Computed values

PBEsol gives AsC2Hf4Sb (P-6m2, no. 187) an elastic constant C33 of 296.2 GPa, an elastic constant C44 of 132.7 GPa, a Poisson's ratio (Hill average) of 0.280, a longitudinal speed of sound in a polycrystal of 4.837 km/s, a transverse speed of sound in a polycrystal of 2.674 km/s and an elastic Debye temperature of 350.8 K.
HSE06 gives Sb3Sc2TeY2 (Cmmm, no. 65) a calculated band gap of 0.0 eV.